Calculated properties

* H2O2 cleavage of the Si–N bond in Si(NHSiH3)2(OH)–NHSiH3 (Si3N4 cluster model) in aqueous solution, without O–O bond scission, 3 extra explicit H2O, [etchant] = 1 M, associative pathway: PBE0-D3(BJ)/SMD//B3LYP-D4 (remark: this method missed its lab check) Gibbs energy of the reactant complex relative to the separated reactants (25 °C) 16.2 kJ/mol, Gibbs energy of the first transition state relative to the separated reactants (Si-O forms, 25 °C) 92.8 kJ/mol, Gibbs energy of the intermediate relative to the separated reactants (adduct, 25 °C) 42.6 kJ/mol, Gibbs energy of the second transition state relative to the separated reactants (Si-N breaks, 25 °C) 45.9 kJ/mol, Gibbs energy of the product complex relative to the separated reactants (25 °C) 3.7 kJ/mol
* Si-O cleavage in Si(CH2NH2)(OH)2-OSiH3, a model cluster for a low-k film or a monolayer of silane, by HF(aq) accompanied by H3O⁺, associative route in 1 M pre-associated etchant with 3 extra explicit solvent waters: ωB97M-V/C-PCM//B3LYP-D4 (remark: this method missed its lab check) Gibbs energy of the reactant complex relative to the separated reactants (25 °C) -56.4 kJ/mol, Gibbs energy of the first transition state relative to the separated reactants (Si-F forms, 25 °C) -25.6 kJ/mol, Gibbs energy of the first intermediate relative to the separated reactants (adduct, 25 °C) -49.2 kJ/mol, Gibbs energy of the second intermediate relative to the separated reactants (adduct, 25 °C) -45.7 kJ/mol, Gibbs energy of the third transition state relative to the separated reactants (Si-O breaks, 25 °C) -47.7 kJ/mol, Gibbs energy of the product complex relative to the separated reactants (25 °C) -69.1 kJ/mol
* Si(OSiH3)2(SiH3)-H + H2SO5 reaction in water oxidizing the Si-H bond (cluster model of silicon's native oxide), 3 more explicit waters, c(etchant) = 1 mol/L, etchant preassembled, oxidation in multiple steps: ωB97M-V/SMD//B3LYP-D4 (remark: this method missed its lab check) Gibbs energy of the reactant complex relative to the separated reactants (25 °C) 33.2 kJ/mol, Gibbs energy of the first transition state relative to the separated reactants (Si-O forms and 3 H transfers, 25 °C) 86.6 kJ/mol, Gibbs energy of the second transition state relative to the separated reactants (H-O forms, Si-H breaks, O-O breaks and 3 H transfers, 25 °C) 120.2 kJ/mol, Gibbs energy of the product complex relative to the separated reactants (25 °C) -439.9 kJ/mol
* the aqueous cleavage of the Ge-Si bond of GeH2(SiH3)-SiH3 (a cluster model of SiGe) by HF, 4 further explicit waters, etchant at 1 mol/L, direct path with no adduct: r²SCAN-D4/SMD//B3LYP-D4 (remark: this method missed its lab check) Gibbs energy of the reactant complex relative to the separated reactants (25 °C) 29.2 kJ/mol, Gibbs energy of the transition state relative to the separated reactants (Ge-F forms, Ge-Si breaks and 4 H transfers, 25 °C) 164.9 kJ/mol, Gibbs energy of the product complex relative to the separated reactants (25 °C) 31.9 kJ/mol
* Mo–O bond scission in MoO2(OH)-OMoO2OH, a molecular model of MoO3, via acidic hydrolysis with H3O⁺ in water, no added explicit waters, c(etchant) = 1 mol dm⁻³, via hydrolysis: r²SCAN-D4/SMD//B3LYP-D4 (remark: this method missed its lab check; includes the metal's uptake of water; the metal may hold too few waters; with so few waters the separated reactants lie too high, so the etchant seems too reactive; forms with a further bridge, which can be much lower, were left out) Gibbs energy of the reactant complex relative to the separated reactants (25 °C) -1.7 kJ/mol, Gibbs energy of the product complex relative to the separated reactants (25 °C) 47.0 kJ/mol
* the aqueous cleavage of the Si-N bond of Si(NHSiH3)2(OH)-NHSiH3 (a cluster model of silicon nitride) by acetic acid, 3 further explicit waters, etchant at 1 mol/L, associative path: ωB97M-V/SMD//B3LYP-D4 (remark: this method missed its lab check) Gibbs energy of the reactant complex relative to the separated reactants (25 °C) 22.6 kJ/mol, Gibbs energy of the first transition state relative to the separated reactants (Si-O forms, 25 °C) 54.6 kJ/mol, Gibbs energy of the intermediate relative to the separated reactants (adduct, 25 °C) 20.1 kJ/mol, Gibbs energy of the second transition state relative to the separated reactants (Si-N breaks, 25 °C) 33.9 kJ/mol, Gibbs energy of the product complex relative to the separated reactants (25 °C) 3.9 kJ/mol
* the aqueous cleavage of the Si-Si bond of SiF2-Si on an edge of a ten-atom cage cut from silicon and capped with H, as on a (100) face (a cluster model of silicon) by HF with H3O⁺, 3 further explicit waters, etchant at 1 mol/L, its parts already together, associative path: r²SCAN-D4/SMD//B3LYP-D4 (remark: this method missed its lab check) Gibbs energy of the reactant complex relative to the separated reactants (25 °C) 38.9 kJ/mol, Gibbs energy of the first transition state relative to the separated reactants (Si-F forms and H transfer, 25 °C) 54.5 kJ/mol, Gibbs energy of the first intermediate relative to the separated reactants (adduct, 25 °C) 52.0 kJ/mol, Gibbs energy of the second intermediate relative to the separated reactants (with the bond broken and a new group on the center, 25 °C) 94.6 kJ/mol, Gibbs energy of the third transition state relative to the separated reactants (2 H transfers, 25 °C) 91.7 kJ/mol, Gibbs energy of the product complex relative to the separated reactants (25 °C) -69.8 kJ/mol
* wet-etch step in which HF in water breaks the Ga-N bond of the GaN cluster model Ga(OH)F(H2O)-NHGa(OH)2(H2O), extra explicit waters: 3, etchant: 1 M, path: new group binds to the metal first: r²SCAN-D4/SMD//B3LYP-D4 (remark: this method missed its lab check; includes the metal's uptake of water; the metal may hold too few waters; forms with a further bridge, which can be much lower, were left out) Gibbs energy of the reactant complex relative to the separated reactants (25 °C) -18.1 kJ/mol, Gibbs energy of the first transition state relative to the separated reactants (Ga-F forms, 25 °C) -6.5 kJ/mol, Gibbs energy of the intermediate relative to the separated reactants (with the bond whole and a new group other than water on the metal, 25 °C) -36.4 kJ/mol, Gibbs energy of the second transition state relative to the separated reactants (Ga-N breaks, 25 °C) 29.7 kJ/mol, Gibbs energy of the product complex relative to the separated reactants (25 °C) -43.4 kJ/mol